| formula | symmetry | theory | result |
|---|---|---|---|
| ordered WTe0.5Se1.5 | P-6m2 | r2SCAN with independent particles and HSE06's gap, at long wavelengths | long-wavelength birefringence in the independent-particle approximation 0.681; n(0) (IPA) 3.38 |
| InSnAsSe | P3m1 | r2SCAN+rVV10 with independent particles and HSE06's gap, at long wavelengths | long-wavelength birefringence in the independent-particle approximation 0.532; n(0) (IPA) 3.54 |
| Hg2WO4 | P2_1/c | r2SCAN with independent particles and HSE06's gap, at long wavelengths | long-wavelength birefringence in the independent-particle approximation 0.474; n(0) (IPA) 2.27 |
| ZrO(O2) | P2_1/m | r2SCAN with independent particles and G0W0's gap, at long wavelengths | long-wavelength birefringence in the independent-particle approximation 0.172; n(0) (IPA) 1.92 |
| ordered Ga0.75Al0.25Sb | I-42m | r2SCAN+rVV10 with independent particles and G0W0's gap, at long wavelengths | long-wavelength birefringence in the independent-particle approximation 0.001; n(0) (IPA) 3.52 |
| Hg2MoO4 | P2_1/c | r2SCAN with independent particles and HSE06's gap, at long wavelengths | long-wavelength birefringence in the independent-particle approximation 0.221; n(0) (IPA) 2.12 |
| FeGaRh2O6 | R3 | r2SCAN+U with independent particles and r2SCAN+U's gap, at long wavelengths | long-wavelength birefringence in the independent-particle approximation 0.045; n(0) (IPA) 2.87 |
| La2CuScO6 | P21/c | r2SCAN+U with independent particles and r2SCAN+U's gap, at long wavelengths | long-wavelength birefringence in the independent-particle approximation 0.018; n(0) (IPA) 2.58 |
| Mg3GaAlTe4 | I-4m2 | r2SCAN+rVV10 with independent particles and HSE06's gap, at long wavelengths | long-wavelength birefringence in the independent-particle approximation 0.098; n(0) (IPA) 2.59 |
| HoCuO3 | Pnma | r2SCAN+U with independent particles and r2SCAN+U's gap, at long wavelengths | long-wavelength birefringence in the independent-particle approximation 0.234; n(0) (IPA) 3.32 |
| NaInBr2 | I4_1/amd | r2SCAN with independent particles and HSE06's gap, at long wavelengths | long-wavelength birefringence in the independent-particle approximation 0.220; n(0) (IPA) 2.18 |
| Sr2OsMoO6 | P2_1/c | r2SCAN+U with independent particles and r2SCAN+U's gap, at long wavelengths | long-wavelength birefringence in the independent-particle approximation 0.019; n(0) (IPA) 2.99 |
| Cu4Ge2HI4Br | P-3m1 | r2SCAN with independent particles and HSE06's gap, at long wavelengths | long-wavelength birefringence in the independent-particle approximation 0.149; n(0) (IPA) 2.51 |
| SrLaTiMoO6 | Pc | r2SCAN+U with independent particles and r2SCAN+U's gap, at long wavelengths | long-wavelength birefringence in the independent-particle approximation 0.009; n(0) (IPA) 2.39 |
| FrH | Fm-3m | r2SCAN with independent particles and HSE06's gap, at long wavelengths | long-wavelength birefringence in the independent-particle approximation 0.000; n(0) (IPA) 1.77 |
| In2GaSiS3 | P-3m1 | r2SCAN with independent particles and HSE06's gap, at long wavelengths | long-wavelength birefringence in the independent-particle approximation 0.113 |
| ZnGe4Se5 | R3m | r2SCAN with independent particles and HSE06's gap, at long wavelengths | long-wavelength birefringence in the independent-particle approximation 0.181; n(0) (IPA) 4.05 |
| KTaSeS | P6_3mc | r2SCAN+rVV10 with independent particles and HSE06's gap, at long wavelengths | long-wavelength birefringence in the independent-particle approximation 0.663; n(0) (IPA) 3.17 |
| Lu2ZnS4 | Fd-3m | r2SCAN+rVV10 with independent particles and HSE06's gap, at long wavelengths | long-wavelength birefringence in the independent-particle approximation 0.000; n(0) (IPA) 2.42 |
| CsScP2Se6 | P213 | an independent-particle absorption spectrum (r2SCAN+rVV10, shifted to HSE06's gap) | long-wavelength birefringence in the independent-particle approximation 0.000; difference in optical absorption threshold between polarizations 0.00 eV; n(0) (IPA) 2.45; independent-particle electronic dielectric constant 6.02; computed energy of the absorption threshold above the fundamental gap 0.47 eV |
| Ti2O3 | Pbcn | r2SCAN+U with independent particles and r2SCAN+U's gap, at long wavelengths | long-wavelength birefringence in the independent-particle approximation 0.110; n(0) (IPA) 2.53 |
| perovskite CaHfO3 | - | r2SCAN with independent particles and HSE06's gap, at long wavelengths | long-wavelength birefringence in the independent-particle approximation 0.015; n(0) (IPA) 1.95 |
| ordered In0.5Al0.5S | R3m | r2SCAN with independent particles and HSE06's gap, at long wavelengths | long-wavelength birefringence in the independent-particle approximation 0.004; n(0) (IPA) 2.49 |
| LuCuO3 | Ama2 | r2SCAN+U with independent particles and r2SCAN+U's gap, at long wavelengths | long-wavelength birefringence in the independent-particle approximation 0.612; n(0) (IPA) 2.79 |